Task: estimate the HSE06 result for the (110) surface of CoNiAs [F-43m] (9.5 Å film).
Answer: work function Φ 4.85 eV

Q: What does r2SCAN give for the OsCeSi₃ (100) surface [I4mm] (12.5 Å slab)?
A: The work function Φ is 4.23 eV.

Task: estimate the r2SCAN result for the IrV₂Ti₂ (110) surface [I4/mmm] (8.6 Å slab).
Answer: work function Φ 4.55 eV

Task: estimate the HSE06 result for the Mo₂VNbB₄ (010) surface [Amm2] (4.7 Å slab).
Answer: work function Φ 4.12 eV

Task: estimate the r2SCAN result for the (110) surface of MgTi2Mo [P4/mmm] (9.1 Å film).
Answer: work function Φ 4.31 eV

Task: estimate the r2SCAN result for a (11-20) surface slab of ruthenium monoboride (RuB) (about 7 Å thick, with osmium in place of the outermost ruthenium).
Answer: work function Φ 4.82 eV

Task: estimate the r2SCAN result for the point defect Hg_{In} in a sheet of InSbO₃ (substituted fraction x = 1/6).
Answer: work function Φ 5.55 eV

Task: estimate the HSE06 result for a (100) film of SrZn2As2 (about 8 Å thick (on the ordered crystal's own axes), with Bi for the outermost As) (remark: doubtful: this k-mesh is coarse for a metal).
Answer: work function Φ 3.68 eV

Task: estimate the rMS-RPBEl result for the (110) surface of SrTl [Pm-3m] (17.0 Å film).
Answer: work function Φ 2.76 eV

Q: What does PBEsol give for a (100) surface slab of InIr₂Ca₂ (approximately 10 Å thick, indexed in the ordered unit cell, with Ba on the outermost Ca sites)?
A: The work function Φ is 2.20 eV.

Task: estimate the PBEsol result for a (110) surface slab of InZnY₂ (about 8 Å thick, with aluminum in place of the outermost indium).
Answer: work function Φ 3.69 eV

Task: estimate the LDA result for a nanosheet of ordered Ge₀.₄Si₀.₆C [Imm2] (1 monolayer) (remark: doubtful).
Answer: work function Φ 4.63 eV

Task: estimate the HSE06 result for the In₄Au₅Co (010) surface [Cm] (8.8 Å slab) (remark: doubtful).
Answer: work function Φ 4.32 eV

Q: What does PBEsol give for the AuPd₂Ba (11-20) surface [R-3m] (9.2 Å slab)?
A: The work function Φ is 3.74 eV.

Task: estimate the rMS-RPBEl result for a (100) surface slab of NiPd₂Pt₂Fe₄ (with a thickness of about 11 Å, orientation given in the ordered crystal's own axes).
Answer: work function Φ 4.30 eV

Task: estimate the HSEsol result for a sheet of Nb2CSe2 [P-3m1] (2 layers) (remark: doubtful).
Answer: work function Φ 5.26 eV

Task: estimate the HSE06 result for the ZnTi₂Ge₃ (010) surface [Amm2] (9.1 Å slab).
Answer: work function Φ 4.60 eV

Task: estimate the PBEsol result for the GaSrSi (11-20) surface [P-6m2] (22.9 Å slab).
Answer: work function Φ 3.78 eV

Task: estimate the PBEsol result for the (311) surface of La2NiGa6 [Fm-3m] (10.6 Å film).
Answer: work function Φ 3.63 eV

Task: estimate the LDA result for the point defect Br_{S} in a sheet of YSI (substituted fraction x = 1/12) (remark: doubtful).
Answer: work function Φ 4.20 eV

Q: What does r2SCAN give for the (001) surface of MgYGe [I4/mmm] (7.6 Å film) (remark: doubtful)?
A: The work function Φ is 2.82 eV.

Q: What does LDA give for the ScYAsTe (11-20) surface [R3m] (6.0 Å slab)?
A: The work function Φ is 3.84 eV.

Task: estimate the PBEsol result for the (110) surface of SrCuGe [I41md] (4.6 Å film).
Answer: work function Φ 2.66 eV

Task: estimate the HSE06 result for the (11-20) surface of Mg2Ag3In [P-3m1] (7.0 Å film).
Answer: work function Φ 4.17 eV

Task: estimate the WC result for the MgGeSb₂ (11-20) surface [P3m1] (6.6 Å slab).
Answer: work function Φ 4.87 eV

Task: estimate the r2SCAN result for the Mn₃Nb₂Ti (110) surface [P4/mmm] (4.2 Å slab) (remark: doubtful).
Answer: work function Φ 4.31 eV

Task: estimate the mTASK result for the point defect Y_{Am} in a sheet of americium(III) oxybromide (AmOBr) (with 25% yttrium) (remark: doubtful).
Answer: work function Φ 5.22 eV

Q: What does HSE06 give for a (110) surface slab of MoNb (about 9 Å thick, with titanium in place of the outermost niobium)?
A: The work function Φ is 4.37 eV.

Task: estimate the r2SCAN result for the Cu₃NiPt₂ (100) surface [C2/m] (7.8 Å slab).
Answer: work function Φ 4.88 eV

Q: What does PBEsol give for a (11-20) surface slab of AuBaGe (with a thickness of about 9 Å, orientation given in the ordered crystal's own axes)?
A: The work function Φ is 3.22 eV.

Q: What does r2SCAN+rVV10 give for the CoRuScP₂ (100) surface [I-4m2] (5.7 Å slab)?
A: The work function Φ is 4.53 eV.

Task: estimate the HSE06 result for the Sn₂Lu (001) surface [Cmcm] (6.4 Å slab).
Answer: work function Φ 4.05 eV